Relaxed structures from a DFT study of these cases:
- C on O's site with added H near the interface of amorphous SiO2 on amorphous InGaZnO4
- C on O's site near the interface of amorphous SiO2 on amorphous InGaZnO4

They can include metastable forms and reference structures, such as a clean host or a free molecule. Learned potentials proposed many of the starting structures, and made any amorphous part.

A periodic cell (CGa20In20O149Si35Zn20, charge +4), relaxed in HSE06:
245
Lattice="11 0 0 0 11 0 0 0 26.3236" pbc="T T T"
O 4.354 2.713 0.031
O 6.76 1.491 0.102
O 7.361 9.337 0.066
O 4.535 10.176 0.135
Si 9.013 9.717 0.212
In 4.661 5.103 0.317
O 1.504 7.437 0.461
Zn 0.186 5.851 0.57
Ga 6.266 10.811 0.553
Zn 8.738 1.92 0.654
O 1.958 10.389 0.782
O 2.08 2.527 0.953
O 8.899 0.067 1.132
O 9.308 5.8 1.13
O 9.923 8.68 1.061
O 6.172 6.383 1.21
Ga 0.833 8.623 1.885
Zn 4.184 9.553 2.018
In 1.716 0.911 2.192
O 8.741 3.097 2.214
Zn 2.24 3.892 2.296
O 0.592 4.772 2.274
O 3.967 4.903 2.326
C 6.508 6.939 2.281
In 8.74 7.329 2.31
O 6.104 10.505 2.346
O 2.804 8.385 2.763
Ga 10.338 3.546 2.941
Zn 8.061 10.687 2.928
O 10.91 7.433 3.147
O 0.741 10.105 3.136
O 0.203 1.907 3.203
O 5.777 2.357 3.211
O 5.673 7.213 3.22
O 3.419 10.992 3.182
Zn 3.601 6.692 3.322
Ga 4.566 3.616 3.647
O 8.479 9.005 3.632
Zn 7.636 2.579 3.656
O 2.909 2.78 3.786
In 5.247 0.521 4.089
Zn 0.596 5.815 4.084
Ga 2.31 9.798 4.132
O 8.448 0.888 4.409
O 10.166 4.412 4.607
In 10.639 0.592 4.734
Zn 6.883 8.295 4.657
O 2.454 6.042 4.771
O 8.274 6.863 4.86
In 9.958 8.23 4.896
O 5.732 9.766 5.023
O 1.786 0.42 5.337
O 4.805 4.453 5.287
Ga 2.679 2.025 5.502
O 7.336 3.216 5.544
O 2.818 8.881 5.625
In 8.26 5.066 5.721
O 4.466 1.564 5.786
O 10.75 9.823 5.829
O 0.172 6.878 6.033
Ga 3.237 4.962 6.202
O 10.263 1.814 6.415
O 1.928 3.564 6.373
Zn 10.891 3.66 6.379
Ga 1.92 7.45 6.403
Zn 4.743 8.945 6.435
In 8.151 1.395 6.536
Ga 5.712 3.5 6.704
O 6.276 7.888 7.086
O 9.559 4.895 7.33
O 3.088 6.377 7.336
In 1.964 10.402 7.27
O 8.244 10.5 7.373
O 6.781 4.912 7.522
O 6.212 1.781 7.577
Ga 4.54 0.919 7.707
O 2.729 1.385 7.746
Ga 10.301 6.598 7.701
Zn 10.095 9.819 7.68
O 4.135 3.861 7.814
O 4.104 10.122 7.795
O 9.216 8.044 7.925
O 1.494 8.479 7.978
Ga 7.529 8.917 7.95
Ga 2.406 3.069 8.383
Zn 10.452 1.63 8.54
O 8.575 2.295 8.489
Zn 5.816 6.654 8.534
O 0.394 10.926 8.572
Ga 7.988 4.063 8.716
O 0.572 3.237 8.802
O 0.543 6.056 8.895
In 2.365 7.051 9.379
Ga 6.742 1.563 9.463
O 4.373 7.703 9.517
O 4.978 0.792 9.655
O 6.925 9.233 9.661
Zn 4.794 4.092 9.834
Ga 10.823 4.607 9.804
O 6.6 3.39 9.877
O 9.001 4.993 9.938
In 4.793 9.663 9.948
O 3.093 3.02 10.162
Zn 0.918 9.795 10.24
O 6.353 6.21 10.427
O 3.55 5.563 10.53
O 7.633 0.815 10.845
O 2.865 10.228 10.837
O 10.277 10.55 10.918
O 1.402 8.065 11.054
In 8.348 9.836 11.074
In 3.139 1.222 11.153
Ga 7.98 5.899 11.271
Ga 4.81 6.754 11.346
O 0.569 5.01 11.417
O 9.776 2.624 11.486
Zn 2.397 4.309 11.517
O 9.018 7.338 11.7
Ga 10.598 1.039 12.016
In 7.756 2.64 11.96
O 4.81 8.569 12.021
O 1.299 1.737 12.074
O 5.687 2.492 12.278
In 0.174 6.974 12.386
O 7.593 4.661 12.569
Zn 10.579 3.93 12.734
In 2.735 8.975 12.81
O 4.6 5.774 13.047
O 7.635 9.559 12.965
O 3.611 1.191 13.173
O 2.234 6.914 13.34
O 2.515 4.217 13.446
O 9.928 0.113 13.505
Si 5.153 1.585 13.543
Zn 8.563 7.927 13.599
Ga 5.795 9.235 13.566
O 5.949 0.177 13.678
O 10.274 5.593 13.723
O 10.454 8.458 13.708
O 1.385 10.223 13.732
In 5.988 4.308 13.925
Si 3.151 5.678 13.879
Zn 7.905 0.214 14.115
O 8.248 2.149 14.083
In 1.939 2.158 14.123
O 10.87 2.724 14.199
Si 10.872 9.944 14.189
O 6.635 7.721 14.326
O 4.101 9.24 14.499
O 5.227 2.604 14.756
Si 9.489 2.614 15.058
Si 9.78 5.543 15.267
O 8.659 6.731 15.423
O 3.448 5.699 15.452
O 9.127 4.102 15.585
O 6.403 5.332 15.566
Si 7.005 6.78 15.611
O 10.443 10.075 15.757
O 2.05 2.056 16.089
Si 4.057 9.693 16.084
O 0.018 5.806 16.24
O 9.748 1.599 16.279
O 5.441 10.504 16.28
O 7.942 10.816 16.379
O 2.796 10.587 16.483
Si 9.557 0.048 16.691
O 4.37 3.714 16.932
Si 3.599 5.108 16.964
O 6.603 7.51 16.977
O 4.123 8.421 17.056
Si 6.546 0.165 17.229
Si 2.485 1.018 17.216
O 6.314 1.755 17.352
O 2.114 4.959 17.585
Si 0.612 5.526 17.704
Si 5.21 7.491 17.806
Si 4.99 2.567 17.863
O 4.488 6.067 17.917
O 3.817 1.466 18.047
O 9.908 10.772 18.223
O 1.317 0.819 18.314
O 10.677 4.5 18.535
O 0.617 6.948 18.467
O 6.562 10.492 18.696
Si 10.943 0.656 19.12
O 5.461 3.299 19.237
O 5.671 8.04 19.25
O 10.154 2.043 19.354
O 2.642 8.084 19.722
Si 10.473 3.54 19.808
Si 5.907 9.536 19.817
Si 1.213 7.338 19.895
O 4.42 10 20.299
O 3.252 4.137 20.378
Si 4.841 4.009 20.522
O 0.222 10.97 20.546
O 0.809 3.458 20.712
O 0.225 8.343 20.679
O 9.298 4.101 20.792
O 1.421 6.017 20.806
O 5.385 5.509 20.862
Si 3.393 8.909 20.895
Si 1.905 4.525 21.142
O 6.814 9.45 21.145
Si 0.652 9.711 21.436
O 2.247 9.668 21.748
O 5.179 3.109 21.81
O 4.183 7.805 21.813
Si 5.109 6.521 22.072
O 6.199 0.728 22.178
Si 8.973 3.877 22.345
O 7.73 2.881 22.536
Si 6.784 10.273 22.537
Si 6.248 2.257 22.618
O 6.551 7.035 22.616
O 2.137 4.477 22.758
O 10.895 9.767 22.858
O 8.332 10.486 22.969
O 8.55 5.294 23.077
O 10.259 3.365 23.178
O 8.988 7.957 23.271
O 4.418 5.729 23.356
Si 7.943 6.748 23.368
Si 9.47 9.503 23.506
O 5.957 9.619 23.774
Si 2.931 5.288 23.863
O 5.746 2.321 24.154
O 2.157 6.626 24.366
Si 10.737 3.516 24.72
O 1.149 2.778 24.967
O 7.447 6.668 24.951
O 2.68 9.17 24.99
In 5.938 8.153 25.121
O 9.649 9.853 25.087
O 2.927 0.996 25.208
O 3.105 4.342 25.234
O 10.69 5.077 25.198
Si 2.58 7.644 25.534
O 9.4 3.006 25.594
Si 2.64 2.581 25.722
Si 5.835 2.618 25.695
In 8.446 4.958 25.842
Si 2.981 10.523 25.844
O 6.46 4.106 26.023
O 4.163 7.196 25.95

A periodic cell (CGa20In20O149Si35Zn20, charge +3, net moment 1 μB), relaxed in HSE06:
245
Lattice="11 0 0 0 11 0 0 0 26.3236" pbc="T T T"
O 4.821 10.154 0.06
O 6.862 1.681 0.239
Si 9.402 10.001 0.159
O 7.748 9.84 0.329
O 4.727 3.35 0.414
Zn 0.508 5.634 0.507
O 1.744 7.296 0.589
O 9.918 0.458 0.695
Zn 8.813 2.084 0.662
O 1.981 2.342 0.684
In 5.304 5.348 0.699
O 2.036 10.233 0.724
Ga 6.368 0.01 0.774
O 9.594 5.918 0.852
O 10.238 8.914 1.042
In 0.872 0.736 1.596
C 6.678 7.067 1.655
O 6.003 8 1.912
Ga 1.11 8.626 1.89
In 9.063 7.459 2.002
Zn 2.571 3.6 2.121
O 8.92 3.151 2.248
O 0.919 4.663 2.224
O 4.258 5.3 2.524
O 6.134 0.024 2.574
O 2.845 8.475 2.843
Ga 10.54 3.593 2.926
Zn 4.686 9.447 2.973
O 6.05 3.037 3.102
O 0.027 7.403 3.083
O 0.716 10.144 3.091
O 0.27 1.912 3.189
O 3.539 10.975 3.202
Zn 3.227 6.711 3.274
In 4.805 1.506 3.593
O 8.416 8.623 3.58
Zn 7.801 2.453 3.651
O 3.136 2.787 3.7
Ga 5.508 4.638 3.798
Zn 7.381 10.221 3.894
O 6.907 5.8 4.098
Ga 2.272 10.072 4.141
Zn 0.651 5.83 4.166
O 8.42 0.758 4.475
O 10.261 4.47 4.565
O 5.782 9.083 4.573
In 10.623 0.664 4.742
In 10.073 8.281 4.807
O 2.443 6.078 4.871
Zn 6.951 7.564 5.029
O 1.758 0.56 5.353
Ga 2.684 2.164 5.373
O 4.784 4.505 5.47
In 8.32 5.028 5.536
O 7.355 3.165 5.598
O 2.768 9.025 5.606
O 4.45 1.625 5.753
O 8.697 7.053 5.848
O 10.752 9.885 5.808
O 0.266 6.994 6.034
Zn 4.789 9.028 6.239
O 1.926 3.585 6.346
Ga 3.209 5.003 6.279
O 10.229 1.877 6.397
Zn 10.909 3.696 6.496
Ga 1.957 7.573 6.47
In 8.134 1.417 6.587
Ga 5.711 3.525 6.776
O 6.236 7.886 7.068
O 8.151 10.437 7.201
O 9.502 4.857 7.316
In 1.96 10.496 7.256
O 3.095 6.444 7.385
Ga 10.068 6.695 7.501
Ga 4.535 0.951 7.643
O 6.186 1.807 7.626
O 6.709 4.923 7.612
Zn 10.036 9.871 7.649
O 4.222 10.144 7.664
O 2.742 1.365 7.874
O 4.082 3.881 7.895
Ga 7.531 8.873 7.953
O 1.587 8.617 8.056
O 9.245 8.169 8.279
Ga 2.414 3.069 8.428
O 8.562 2.285 8.524
Zn 5.73 6.614 8.501
O 0.333 10.993 8.532
Zn 10.434 1.694 8.591
Ga 7.971 4.065 8.701
O 0.427 6.195 8.735
O 0.57 3.323 8.751
In 2.301 7.044 9.382
Ga 6.675 1.538 9.512
O 4.335 7.693 9.528
O 6.86 9.255 9.625
O 4.923 0.78 9.67
Ga 10.789 4.768 9.667
O 6.592 3.367 9.922
Zn 4.785 4.101 9.879
O 8.96 4.988 9.948
In 4.747 9.659 9.864
Zn 0.881 9.746 10.129
O 3.068 3.024 10.217
O 6.293 6.195 10.437
O 3.49 5.576 10.536
O 2.818 10.195 10.785
O 7.602 0.771 10.859
O 10.253 10.469 10.905
In 8.321 9.752 11.028
In 3.105 1.183 11.109
O 1.359 8.05 11.062
O 0.518 5.044 11.328
Ga 7.929 5.901 11.259
Ga 4.756 6.768 11.336
O 9.741 2.556 11.453
Zn 2.335 4.322 11.504
O 8.946 7.36 11.694
In 7.727 2.649 11.917
Ga 10.555 0.971 11.974
O 1.252 1.678 12.039
O 4.748 8.564 12.037
O 5.667 2.511 12.306
In 0.118 6.977 12.369
Zn 10.544 3.906 12.624
O 7.565 4.662 12.568
In 2.684 8.965 12.782
O 7.573 9.546 12.929
O 4.548 5.766 13.048
O 3.575 1.183 13.136
O 2.444 4.221 13.431
O 2.18 6.91 13.357
O 9.894 0.089 13.5
Si 5.104 1.585 13.546
O 10.21 5.561 13.649
Zn 8.502 7.936 13.595
Ga 5.735 9.239 13.559
O 5.902 0.177 13.674
O 10.4 8.435 13.73
O 1.344 10.193 13.75
In 5.942 4.291 13.9
Si 3.1 5.67 13.877
Zn 7.869 0.213 14.014
O 8.206 2.14 14.046
In 1.889 2.15 14.056
O 10.83 2.741 14.146
Si 10.829 9.921 14.199
O 6.589 7.752 14.365
O 4.046 9.248 14.514
O 5.147 2.603 14.764
Si 9.454 2.611 15.003
Si 9.736 5.519 15.197
O 8.619 6.706 15.393
O 9.079 4.09 15.547
O 6.348 5.327 15.543
O 3.406 5.67 15.455
Si 6.966 6.767 15.61
O 10.392 10.07 15.768
O 2.079 2.068 16.015
O 0.005 5.777 16.137
Si 4.013 9.718 16.087
O 9.722 1.606 16.231
O 5.37 10.582 16.258
O 7.892 10.835 16.378
O 2.724 10.57 16.517
Si 9.504 0.069 16.673
O 4.36 3.738 17.013
Si 3.56 5.115 16.977
O 6.599 7.461 17.009
O 4.155 8.473 17.088
Si 6.498 0.192 17.21
Si 2.435 1.043 17.174
O 6.279 1.779 17.385
O 2.06 4.944 17.576
Si 0.572 5.564 17.62
Si 5.205 7.5 17.833
Si 4.938 2.548 17.909
O 4.42 6.106 17.927
O 3.758 1.45 18.038
O 1.217 0.968 18.235
O 9.847 10.855 18.222
O 0.641 7.037 18.285
O 10.567 4.63 18.49
O 6.497 10.49 18.663
Si 10.87 0.79 19.079
O 10.031 2.158 19.327
O 5.693 8.037 19.286
O 5.363 3.176 19.351
Si 1.198 7.428 19.728
O 2.671 8.102 19.651
Si 10.331 3.672 19.762
Si 5.92 9.547 19.829
O 3.134 4.161 20.349
O 0.212 8.488 20.438
O 4.447 9.956 20.386
O 0.242 0.118 20.497
Si 4.703 3.938 20.584
O 1.309 6.106 20.648
O 0.666 3.57 20.654
O 9.155 4.281 20.746
O 5.317 5.42 20.865
Si 3.385 8.855 20.894
Si 1.779 4.63 21.055
O 6.889 9.614 21.117
Si 0.647 9.79 21.297
O 2.222 9.661 21.681
O 4.067 7.688 21.832
O 4.909 3.07 21.936
Si 5.019 6.412 22.091
O 6.209 0.871 22.317
Si 8.826 4.035 22.298
O 7.49 3.185 22.489
Si 6.839 10.411 22.527
O 6.461 6.971 22.57
O 1.949 4.635 22.663
O 10.88 9.778 22.705
Si 6.105 2.397 22.761
O 10.113 3.38 23.01
O 8.897 8.05 23.031
O 8.379 10.629 22.988
O 8.553 5.428 23.243
O 4.385 5.519 23.331
Si 7.83 6.914 23.374
Si 9.477 9.535 23.393
O 6.02 9.642 23.68
Si 2.945 4.955 23.854
O 5.758 2.498 24.344
Si 10.629 3.298 24.539
O 0.801 2.193 24.699
O 2.388 6.213 24.741
O 2.987 3.607 24.785
O 7.441 7.008 24.978
O 9.761 9.671 24.97
O 10.977 4.777 25.134
O 2.995 8.932 25.086
O 3.044 0.807 25.183
In 5.887 8.47 25.24
Si 2.277 2.263 25.389
O 9.259 2.996 25.384
In 8.737 5.106 25.542
Si 2.846 7.417 25.697
Si 6.016 2.914 25.864
Si 3.199 10.352 25.911
O 6.864 4.334 25.98
O 4.45 7.097 26.078

A periodic cell (CGa20In20O149Si35Zn20, charge +3, net moment 1 μB), relaxed in HSE06:
245
Lattice="11 0 0 0 11 0 0 0 26.3236" pbc="T T T"
Si 9.234 9.904 0.123
O 6.655 1.6 0.271
Zn 0.736 5.513 0.314
O 7.609 9.779 0.265
O 4.473 10.219 0.309
O 4.535 3.271 0.451
Zn 8.584 1.967 0.628
O 1.737 2.24 0.597
O 1.506 7.293 0.598
O 9.716 0.379 0.673
O 1.762 10.145 0.698
Ga 6.168 10.885 0.693
In 5.116 5.277 0.76
O 10.04 8.832 1.071
O 8.223 5.969 1.238
C 6.973 6.31 1.448
In 0.625 0.654 1.526
Ga 0.987 8.595 1.932
O 8.803 3.225 2.111
Zn 2.136 3.287 2.146
O 0.705 4.682 2.093
O 6.824 7.339 2.135
In 8.97 7.675 2.401
O 6.077 10.704 2.507
O 4.207 5.425 2.627
Zn 4.486 9.456 2.639
Ga 10.391 3.593 2.905
O 2.657 8.518 2.856
O 0.324 2.005 3.091
O 0.581 10.214 3.113
O 5.795 2.767 3.215
O 10.899 7.453 3.21
O 3.49 0.043 3.32
Zn 7.669 2.655 3.562
Ga 4.607 4.05 3.726
Zn 3.65 7 3.666
O 3.029 3.059 3.771
Zn 7.478 10.548 3.849
O 8.377 8.935 3.934
In 5.075 1.03 4.077
Zn 0.687 5.841 4.075
Ga 2.184 10.05 4.097
O 8.595 1.055 4.295
O 5.062 8.281 4.272
O 10.309 4.422 4.566
In 10.652 0.698 4.713
O 8.34 6.614 4.719
Zn 6.785 7.711 4.782
O 2.409 6.162 4.926
In 9.9 8.202 5.14
O 1.728 0.66 5.376
Ga 2.613 2.244 5.38
O 4.831 4.707 5.442
O 6.242 10.881 5.376
O 7.275 3.193 5.532
O 2.596 9.124 5.638
In 8.326 4.923 5.748
O 10.715 9.92 5.81
O 4.365 1.952 5.9
Zn 4.986 9.325 5.994
O 0.211 6.911 6.108
Ga 3.219 5.074 6.331
In 7.987 1.323 6.43
O 10.164 1.893 6.394
O 1.927 3.642 6.43
Zn 10.931 3.673 6.418
Ga 1.941 7.594 6.434
Ga 5.637 3.536 6.723
O 6.361 7.987 6.9
O 9.612 4.899 7.347
In 2.02 10.498 7.261
O 3.044 6.498 7.428
O 8.291 10.602 7.542
O 6.185 1.879 7.626
O 6.793 4.94 7.553
O 9.237 8.077 7.641
O 4.252 10.156 7.588
Ga 4.576 0.963 7.707
Ga 10.327 6.601 7.731
Zn 10.142 9.923 7.675
O 4.098 3.98 7.909
Ga 7.561 8.97 7.876
O 2.793 1.347 8.022
O 1.509 8.599 8.097
Zn 5.832 6.718 8.427
O 0.418 0.032 8.547
Zn 10.406 1.685 8.459
O 8.533 2.3 8.482
Ga 2.444 3.079 8.455
O 0.599 3.266 8.813
Ga 7.955 4.053 8.754
O 0.504 6.138 9
Ga 6.831 1.538 9.448
In 2.395 7.085 9.409
O 4.444 7.699 9.476
O 6.978 9.117 9.613
O 5.069 0.733 9.665
Ga 10.834 4.612 9.818
In 4.842 9.65 9.849
O 6.623 3.361 9.946
Zn 4.841 4.142 9.874
O 9.01 4.98 9.947
Zn 0.98 9.756 10.123
O 3.157 3.045 10.238
O 6.36 6.167 10.406
O 3.549 5.613 10.569
O 2.914 10.19 10.765
O 7.682 0.767 10.858
O 10.321 10.444 10.879
In 8.38 9.764 11.033
In 3.171 1.182 11.086
O 1.453 8.064 11.105
Ga 7.981 5.883 11.274
Ga 4.851 6.75 11.349
O 0.598 4.98 11.433
O 9.804 2.58 11.461
Zn 2.439 4.323 11.55
O 9.023 7.333 11.675
Ga 10.621 0.969 11.929
In 7.785 2.632 11.938
O 1.321 1.659 12.036
O 4.831 8.543 12.023
O 5.74 2.502 12.344
In 0.207 6.943 12.383
O 7.617 4.648 12.581
Zn 10.6 3.88 12.713
In 2.759 8.947 12.793
O 7.651 9.522 12.931
O 3.646 1.154 13.123
O 4.631 5.749 13.068
O 2.258 6.887 13.38
O 9.96 0.079 13.453
O 2.546 4.193 13.473
Si 5.17 1.554 13.561
Zn 8.581 7.899 13.589
Ga 5.822 9.207 13.555
O 5.977 0.149 13.674
O 10.246 5.558 13.672
O 10.47 8.421 13.694
O 1.412 10.182 13.748
In 6 4.253 13.932
Si 3.185 5.654 13.906
Zn 7.941 0.198 14.018
In 1.965 2.103 14.068
O 8.282 2.124 14.072
O 10.909 2.701 14.189
Si 10.886 9.911 14.164
O 6.68 7.718 14.363
O 4.149 9.204 14.512
O 5.205 2.556 14.794
Si 9.529 2.578 15.042
Si 9.803 5.503 15.229
O 8.694 6.69 15.436
O 3.492 5.673 15.483
O 9.166 4.063 15.582
O 6.43 5.301 15.56
Si 7.042 6.745 15.626
O 10.405 10.032 15.719
O 2.123 2.035 16.035
O 0.092 5.77 16.136
Si 4.114 9.688 16.083
O 9.789 1.554 16.253
O 5.444 10.584 16.276
O 7.936 10.826 16.427
O 2.817 10.543 16.451
Si 9.555 0.012 16.678
O 4.409 3.722 17.029
Si 3.627 5.111 17.004
O 6.665 7.448 17.017
O 4.234 8.459 17.105
Si 2.524 0.986 17.159
Si 6.547 0.192 17.263
O 6.334 1.782 17.474
O 2.127 4.961 17.603
Si 0.629 5.557 17.632
Si 5.281 7.485 17.858
O 3.823 1.423 18.043
Si 4.976 2.552 17.961
O 4.501 6.088 17.956
O 1.346 0.777 18.233
O 9.949 10.72 18.201
O 0.648 7.025 18.309
O 10.62 4.596 18.462
O 6.523 10.474 18.708
Si 10.976 0.67 19.035
O 10.188 2.065 19.12
O 5.758 8.014 19.313
O 5.309 3.228 19.409
Si 10.357 3.551 19.661
O 2.664 8.034 19.715
Si 1.164 7.42 19.768
Si 5.936 9.528 19.87
O 3.095 4.286 20.419
O 4.438 9.912 20.377
O 0.278 0.12 20.516
O 9.027 3.898 20.533
O 0.202 8.513 20.457
O 0.625 3.546 20.662
Si 4.653 3.982 20.654
O 1.178 6.107 20.704
Si 3.383 8.829 20.93
O 5.343 5.421 21.029
Si 1.691 4.645 21.099
O 6.864 9.593 21.184
Si 0.659 9.795 21.335
O 2.23 9.65 21.712
O 4.065 7.694 21.901
O 4.78 3.061 21.978
Si 8.696 4 22.094
O 6.217 0.914 22.203
Si 4.978 6.414 22.24
O 8.566 5.569 22.473
O 7.342 3.275 22.576
Si 6.845 10.475 22.551
O 1.813 4.642 22.714
O 10.889 9.813 22.741
Si 5.997 2.383 22.778
O 8.809 8.171 22.85
O 6.36 7.001 22.89
O 9.946 3.465 22.985
O 8.405 10.737 22.958
Si 7.971 6.854 23.185
O 4.235 5.532 23.43
Si 9.444 9.58 23.354
O 6.062 9.822 23.792
Si 2.822 4.893 23.912
O 5.556 2.309 24.341
Si 10.39 3.261 24.508
O 0.608 2.217 24.619
O 2.851 3.492 24.759
O 7.974 6.715 24.81
O 2.201 6.045 24.927
O 9.675 9.588 24.952
O 2.773 0.687 25.117
In 6.066 8.258 25.068
O 2.837 8.835 25.125
Si 2.083 2.163 25.313
O 9.042 2.865 25.328
O 10.624 4.735 25.291
In 8.492 4.934 25.661
O 6.612 4.206 25.826
Si 2.721 7.351 25.8
Si 5.78 2.805 25.853
Si 2.982 10.271 25.932
O 4.208 6.975 26.302

A periodic cell (CGa20In20O149Si35Zn20, charge +2), relaxed in HSE06:
245
Lattice="11 0 0 0 11 0 0 0 26.3236" pbc="T T T"
Si 9.556 10.19 0.128
O 7.941 10.551 0.32
O 6.55 1.846 0.44
Zn 0.855 5.546 0.355
O 4.465 3.592 0.503
O 1.63 7.33 0.547
Zn 8.678 1.762 0.579
O 2.002 2.208 0.556
Ga 6.157 0.089 0.677
O 10.247 0.554 0.654
O 2.006 10.114 0.664
In 5.29 5.544 0.993
O 9.909 8.895 1.034
In 7.921 8.174 1.259
In 1.088 0.683 1.664
Zn 2.736 3.561 1.786
O 8.304 5.989 1.767
O 8.937 3.269 1.895
Ga 1.06 8.514 1.938
O 0.945 4.582 2.036
C 7.14 5.682 2.272
O 6.01 10.594 2.42
O 4.025 5.335 2.632
Zn 4.494 9.39 2.713
Ga 10.566 3.525 2.764
O 2.766 8.453 2.848
O 0.115 7.303 3
O 0.654 10.094 3.038
O 0.348 1.924 3.151
O 5.786 2.685 3.175
O 3.432 0.024 3.279
O 8.03 8.578 3.307
Zn 7.679 2.671 3.377
O 7.037 5.263 3.435
O 3.07 2.968 3.628
Ga 4.646 3.991 3.75
Zn 3.615 6.937 3.78
Zn 7.527 10.354 3.775
Zn 0.824 5.733 3.867
In 5.071 0.967 4.06
O 8.469 1.023 4.071
Ga 2.182 9.984 4.118
O 5.081 8.171 4.288
O 10.338 4.418 4.395
In 9.864 8.076 4.422
In 10.527 0.664 4.618
Zn 6.789 7.612 4.842
O 2.359 6.08 4.967
Ga 2.498 2.148 5.181
O 1.592 0.542 5.337
O 6.285 10.779 5.271
In 8.478 4.905 5.38
O 8.419 6.896 5.372
O 10.027 9.841 5.413
O 7.291 3.239 5.483
O 4.768 4.639 5.452
O 2.521 9.051 5.648
O 4.182 1.73 5.824
O 0.08 7.133 6.034
Zn 5.037 9.283 6.026
In 7.897 1.292 6.299
O 10.037 1.883 6.26
O 1.862 3.519 6.317
Ga 3.142 4.968 6.355
Zn 10.888 3.627 6.473
Ga 1.83 7.526 6.45
Ga 5.71 3.643 6.74
O 6.296 8.018 6.976
O 9.51 4.889 7.225
In 2.048 10.467 7.265
O 2.967 6.432 7.417
Zn 10.02 9.815 7.354
O 6.123 1.927 7.498
O 4.244 10.166 7.546
Ga 4.518 0.999 7.643
O 6.668 4.999 7.632
Ga 10.154 6.661 7.574
O 8.17 10.656 7.554
O 4.007 3.9 7.861
Ga 7.542 8.97 7.92
O 2.739 1.265 8.131
O 9.213 8.141 8.095
O 1.559 8.61 8.155
Zn 10.296 1.59 8.348
O 0.263 10.938 8.278
O 8.481 2.314 8.403
Ga 2.374 3.012 8.428
Zn 5.822 6.711 8.455
Ga 7.96 4.095 8.641
O 0.519 3.233 8.701
O 0.447 6.125 8.794
Ga 6.847 1.542 9.344
In 2.362 7.011 9.392
O 4.406 7.686 9.49
O 5.086 0.757 9.581
O 6.9 9.159 9.638
Ga 10.821 4.654 9.699
Zn 4.817 4.095 9.827
In 4.802 9.662 9.774
O 6.617 3.36 9.88
O 8.996 4.958 9.895
Zn 0.917 9.639 9.958
O 3.109 3.034 10.206
O 6.384 6.221 10.423
O 3.573 5.577 10.548
O 2.899 10.178 10.714
O 7.705 0.8 10.784
O 10.365 10.469 10.788
In 8.407 9.802 10.91
In 3.172 1.164 11.036
O 1.448 8.029 11.073
Ga 8.009 5.895 11.229
O 0.59 4.985 11.332
Ga 4.851 6.764 11.324
O 9.83 2.568 11.432
Zn 2.425 4.316 11.519
O 9.081 7.303 11.669
In 7.797 2.677 11.82
Ga 10.662 0.965 11.871
O 1.349 1.663 12.02
O 4.809 8.543 12.049
O 5.777 2.522 12.312
In 0.212 6.932 12.357
O 7.665 4.657 12.546
Zn 10.623 3.872 12.66
In 2.772 8.953 12.763
O 7.658 9.538 12.808
O 4.659 5.756 13.048
O 3.684 1.172 13.077
O 10.006 0.066 13.394
O 2.553 4.213 13.441
O 2.284 6.898 13.364
Si 5.205 1.577 13.526
Zn 8.604 7.947 13.524
Ga 5.841 9.235 13.531
O 6.015 0.171 13.655
O 10.324 5.534 13.671
O 10.495 8.421 13.685
Zn 7.991 0.236 13.797
O 1.449 10.174 13.762
In 6.054 4.271 13.898
Si 3.214 5.663 13.879
In 2.003 2.122 14.037
O 8.321 2.129 14.018
Si 10.913 9.911 14.149
O 10.944 2.701 14.166
O 6.772 7.807 14.382
O 4.2 9.27 14.543
O 5.24 2.582 14.758
Si 9.555 2.572 15.005
Si 9.851 5.487 15.22
O 8.758 6.685 15.438
O 6.457 5.365 15.506
O 3.527 5.677 15.458
O 9.183 4.055 15.551
Si 7.11 6.786 15.618
O 10.406 10.05 15.694
O 2.266 2.121 15.995
Si 4.188 9.771 16.106
O 9.813 1.562 16.233
O 0.138 5.707 16.151
O 5.509 10.676 16.327
O 2.895 10.632 16.504
O 7.996 10.814 16.616
Si 9.608 0.027 16.703
O 4.577 3.791 17.021
Si 3.712 5.13 16.977
O 6.721 7.466 17.022
O 4.307 8.543 17.136
Si 2.628 1.104 17.16
Si 6.6 0.24 17.359
O 6.433 1.84 17.566
O 2.223 4.884 17.579
Si 0.729 5.492 17.624
O 4.526 6.154 17.934
Si 5.337 7.536 17.86
Si 5.085 2.644 18.01
O 3.905 1.541 18.078
O 1.426 0.981 18.219
O 10.124 10.741 18.195
O 0.819 6.97 18.28
O 10.738 4.551 18.498
O 6.479 10.549 18.819
Si 0.1 0.714 19.05
O 10.227 2.051 19.251
O 5.816 8.044 19.327
O 5.392 3.368 19.448
Si 10.48 3.549 19.736
Si 1.252 7.364 19.763
O 2.789 7.874 19.853
Si 5.933 9.541 19.943
O 0.288 8.516 20.334
O 0.496 0.106 20.49
O 3.247 4.484 20.543
O 4.429 9.863 20.474
O 9.193 3.983 20.629
O 0.807 3.502 20.671
Si 4.795 4.087 20.744
O 1.118 6.076 20.725
Si 1.775 4.679 21.146
Si 3.453 8.725 21.061
O 5.567 5.465 21.224
O 6.837 9.605 21.279
Si 0.719 9.74 21.295
O 2.242 9.491 21.814
O 4.881 3.073 22.004
O 4.24 7.68 22.064
Si 8.773 4.044 22.174
O 6.154 0.88 22.482
Si 5.139 6.402 22.468
O 7.457 3.193 22.563
O 8.517 5.592 22.556
O 10.821 9.743 22.611
Si 6.819 10.426 22.685
O 1.846 4.715 22.763
Si 6.065 2.423 22.877
O 8.382 10.703 23.045
O 10.034 3.554 23.075
O 8.789 8.135 23.187
O 6.414 6.914 23.396
Si 9.469 9.586 23.416
O 4.312 5.45 23.521
Si 8.079 6.745 23.557
Si 2.893 4.825 23.946
O 6.069 9.687 23.897
O 5.626 2.565 24.446
Si 10.389 3.233 24.6
O 0.599 2.167 24.662
O 2.904 3.377 24.671
O 2.794 0.627 24.961
O 2.338 5.958 25.024
O 2.921 8.793 24.998
O 9.902 9.809 24.95
O 8.336 6.481 25.123
Si 2.107 2.087 25.252
O 8.997 2.807 25.327
In 6.064 8.361 25.385
O 10.688 4.595 25.524
Si 2.827 7.356 25.753
Si 3.09 10.244 25.785
Si 5.752 3.05 25.971
O 6.642 4.413 26.042
In 8.649 4.764 26.219
O 4.38 7.099 26.234
O 4.662 10.216 26.316
